Simulation summary

amorphous SiO2 with 4.1 Si-CH3 per nm², C atom (in C4H10Al; bonded to 3 H and C; one of 2 alike) of reacted AlEt3 (split into C4H10Al (on O) and C2H5 (on Si)), coverage 0.69 per nm² by r2SCAN ΔSCF on r2SCAN+rVV10 geometries (remark: its lab check passed, but had no case like this; one small patch, and a learned potential made the glass; other products may be lower) → C 1s core-electron binding energy (CEBE) from the adsorbate-free substrate's vacuum level on a scale anchored to one measured line 290.19 eV
an isolated pair of neutral Ca and Zr atoms, lowest electronic state found by scalar-relativistic r2SCAN → energy of the second-lowest electron configuration found relative to the lowest at r = 0.25 Å 0.03 eV, energy of the second-lowest electron configuration found relative to the lowest at r = 0.3 Å 0.05 eV, energy of the second-lowest electron configuration found relative to the lowest at r = 0.35 Å 0.28 eV, energy of the second-lowest electron configuration found relative to the lowest at r = 0.4 Å 0.41 eV, energy of the second-lowest electron configuration found relative to the lowest at r = 0.45 Å 0.45 eV, energy of the second-lowest electron configuration found relative to the lowest at r = 0.5 Å 0.91 eV
SiC (No. 186), Si vacancy at the C core of the Frank partial of vacancy type, 4H polytype, b = 1/4[0001], line direction ⟨11-20⟩, fault plane (0001), lowest-energy core found, one defect every 12.3 Å along the line by r2SCAN (remark: not checked against measurements; a neighbour fills the vacancy at the core or in the bulk) → charge transition level ε(+2/+1) at the dislocation core, relative to the bulk VBM 0.62 eV, charge transition level ε(+1/0) at the dislocation core, relative to the bulk VBM 0.82 eV, charge transition level ε(0/-1) at the dislocation core, relative to the bulk VBM 1.48 eV, (+2/+1) transition level above the bulk valence band maximum for the defect in bulk material 0.93 eV, (+1/-1) transition level above the bulk valence band maximum for the defect in bulk material 1.42 eV, (-1/-2) transition level above the bulk valence band maximum for the defect in bulk material 2.01 eV
non-crystalline In–Ga–Zn oxide with [In]:[Ga]:[Zn] = 2:1:2, O atom (of a hydroxyl; neighbours In at 2.16 Å (which has 6 O), In at 2.31 Å (6 O); H at 0.969 Å; 0.97 Å from the defect) at interstitial H (charge +1; as a hydroxyl; nearest metals In at 2.6 Å, In at 2.7 Å, Zn at 2.7 Å, Zn at 2.8 Å and Zn at 3.0 Å), spectrum broadened by 1 eV, photon energies calibrated using the experimental ZnO peak by r2SCAN with a full core hole (remark: not checked against measurements; a learned potential made the glass) → O K-edge σ_abs at peak 1 of 3 1.48 Mb, maximum cross-section σ_max of O K-edge absorption peak 2 of 3 0.79 Mb, peak absorption cross section σ_peak at the oxygen K edge (3rd peak out of 3) 0.63 Mb
adsorbed Br atom on the bare (111) surface of rhodium, adsorbate density 1.01 nm^-2 by r2SCAN+rVV10 → shortest bond from adsorbate Br to surface Rh 2.53 Å
zb-GaN:Mg,Zr with Mg on 16.7% and Zr on 16.7% of cation sites, zero stress, one Ga₃₂Mg₈Zr₈N₄₈ special quasirandom structure (SQS) by r2SCAN (remark: not checked against measurements; sensitive to the k-mesh or electronic state) → ΔE relative to wurtzite 30.6 meV per formula unit
amorphous GeS2, reaction Ge-S + HF → Ge-F + H-S of one molecule with one Ge-S bond, at one 2.27 Å bond picked as typical, with the attacked Ge bonded to 4 S, and the leaving S to 2 Ge at an angle of 82° to the bond by r2SCAN on r2SCAN+rVV10 geometries (remark: the same calculation in r2SCAN+rVV10 missed its lab check on reaction energies; a learned potential made the glass) → overall reaction energy from the free gas molecule and guest-free glass to the product (negative if downhill) -0.10 eV
interstitial Zn atom in borosilicate glass with a B:Si ratio of 4:15, energetically preferred site of each cell, arithmetic mean over cells by HSE06 on r2SCAN geometries (remark: not checked against measurements; the glass is a bond-switching model) → (2+/+) CTL above the VBM 3.03 eV, (+/0) CTL above the VBM 3.04 eV
Ca₂SnGe₂ (calcium tin germanide) (No. 127), structure optimized with r2SCAN by HSE06 → average Fermi velocity 7.64 ×10⁵ m/s
c-Si, interstitial Zn, lowest-energy structure taken separately for each charge by r2SCAN → relaxation volume for q = +2, E_F at the VBM 10.6 Å^3, trace of the relaxation volume tensor for q = +2, E_F at the CBM 4.9 Å^3, ∂E^f/∂ε_biax, (001) plane, tensile ε > 0, q = +2, E_F = VBM -81 meV/%, strain sensitivity of the charged-state formation energy at the VBM, q = +2, uniaxial tensile stress along [110], signed per unit tensile strain -38 meV/%
HfN (Fm-3m), randomly placed C atoms on N sites, 12.0 per 100 lattice sites, or 24% of the N sites by PBEsol → minimum C–C nearest-neighbor distance 3.18 Å, closest C···N contact 3.15 Å, closest C···Hf contact 2.22 Å, minimum N–N nearest-neighbor distance 3.13 Å, closest N···Hf contact 2.23 Å, minimum Hf–Hf nearest-neighbor distance 3.15 Å
step in which adsorbed WOF₄ and adsorbed Zn react to give adsorbed WOF₃ and adsorbed ZnF on W(110) by optB88-vdW//rev-vdW-DF2 (remark: this method puts whole depositions too far uphill) → reaction energy for separately adsorbed reactants and products -0.51 eV